First-principles data

With GGA-PBEsol, we obtain for TiCr5 (space group C2/m) a lowest optical phonon frequency at Γ (imaginary shown as negative) of 214.8 cm-1.